First-principles data

compound	symmetry	theory	remark	result
orthorhombic KTlSeO4	Cmcm, orthorhombic	DFT-HSE06	-	calculated smallest valence-to-conduction band separation at the same k-point 5.20 eV; calculated Eg^SOC 4.78 eV; calculated lowest direct bandgap including spin-orbit interaction 4.82 eV
monoclinic NdAl3(BO3)4	C2/c, monoclinic	DFT-r2SCAN	4f levels left out	calculated smallest valence-to-conduction band separation at the same k-point 5.71 eV
hexagonal cesium vanadium fluoride Cs3VF8	P63mc, hexagonal	DFT-HSE06	-	calculated smallest valence-to-conduction band separation at the same k-point 1.71 eV; calculated Eg^SOC 1.68 eV
monoclinic HoMoO4F	P21/c, monoclinic	DFT-HSE06	4f levels left out	calculated smallest valence-to-conduction band separation at the same k-point 5.38 eV
monoclinic sodium lithium molybdenum fluoride NaLiMoF6	C2/c, monoclinic	DFT-HSE06	-	calculated smallest valence-to-conduction band separation at the same k-point 2.35 eV
ZrSnBr6	C2/m	DFT-HSE06	-	calculated smallest valence-to-conduction band separation at the same k-point 2.58 eV; calculated Eg^SOC 2.51 eV; calculated lowest direct bandgap including spin-orbit interaction 2.53 eV
monoclinic Ca4Mg4O(PO4)4F3	C2, monoclinic	DFT-r2SCAN	-	calculated smallest valence-to-conduction band separation at the same k-point 1.95 eV
triclinic KC4N3	P-1, triclinic	DFT-HSE06	-	calculated smallest valence-to-conduction band separation at the same k-point 5.11 eV; calculated Eg^SOC 5.10 eV
monoclinic lithium lead yttrium sulfide LiPbYS3	C2/m, monoclinic	DFT-HSE06	-	calculated smallest valence-to-conduction band separation at the same k-point 2.53 eV; calculated Eg^SOC 2.11 eV; calculated lowest direct bandgap including spin-orbit interaction 2.25 eV
triclinic C11H14ClN3O2S	P-1, triclinic	DFT-HSE06	-	calculated smallest valence-to-conduction band separation at the same k-point 4.32 eV; calculated Eg^SOC 4.32 eV
Rb2AsBr5	I4mm	DFT-HSE06	-	calculated smallest valence-to-conduction band separation at the same k-point 3.60 eV; calculated Eg^SOC 3.28 eV
triclinic C9H10N4O	P-1, triclinic	r2SCAN+rVV10	-	calculated smallest valence-to-conduction band separation at the same k-point 3.73 eV
hexagonal cesium yttrium oxide CsYO2	P63/mmc, hexagonal	DFT-r2SCAN	-	calculated smallest valence-to-conduction band separation at the same k-point 3.59 eV
triclinic rubidium indium plutonium bromide RbIn2PuBr6	P1, triclinic	DFT-HSE06	-	calculated smallest valence-to-conduction band separation at the same k-point 2.85 eV
monoclinic rubidium silver uranium sulfide Rb2AgU2S6	C2/m, monoclinic	r2SCAN+rVV10	-	calculated smallest valence-to-conduction band separation at the same k-point 0.14 eV; calculated Eg^SOC 0.00 eV
trigonal cesium silver cadmium bromide Cs3AgCd2Br8	P-3m1, trigonal	DFT-HSE06	-	calculated smallest valence-to-conduction band separation at the same k-point 3.29 eV; calculated Eg^SOC 3.17 eV
triclinic C16H16N4O4	P-1, triclinic	DFT-HSE06	-	calculated smallest valence-to-conduction band separation at the same k-point 3.64 eV; calculated Eg^SOC 3.60 eV
tetragonal Cs2HfIBr5	I4mm, tetragonal	DFT-HSE06	-	calculated smallest valence-to-conduction band separation at the same k-point 3.73 eV; calculated Eg^SOC 3.41 eV; calculated lowest direct bandgap including spin-orbit interaction 3.41 eV
rhombohedral rubidium potassium gold iodide RbKAuI	R3m, rhombohedral	DFT-HSE06	-	calculated smallest valence-to-conduction band separation at the same k-point 3.43 eV; calculated Eg^SOC 3.25 eV; calculated lowest direct bandgap including spin-orbit interaction 3.37 eV
tetragonal silver nickel vanadium sulfide AgNi2VS4	P-42m, tetragonal	DFT-HSE06	-	calculated smallest valence-to-conduction band separation at the same k-point 1.60 eV
monoclinic rubidium yttrium titanium sulfide RbYTiS4	P21/m, monoclinic	r2SCAN+rVV10	-	calculated smallest valence-to-conduction band separation at the same k-point 2.40 eV
orthorhombic barium cerium zinc phosphide BaCe2ZnP4	Cmcm, orthorhombic	DFT-HSE06	-	calculated smallest valence-to-conduction band separation at the same k-point 0.99 eV; calculated Eg^SOC 0.91 eV
monoclinic CaVAs2O7	P21/c, monoclinic	DFT-HSE06	-	calculated smallest valence-to-conduction band separation at the same k-point 3.79 eV
trigonal RbMnIO6	P312, trigonal	DFT-r2SCAN	-	calculated smallest valence-to-conduction band separation at the same k-point 2.53 eV; calculated Eg^SOC 2.46 eV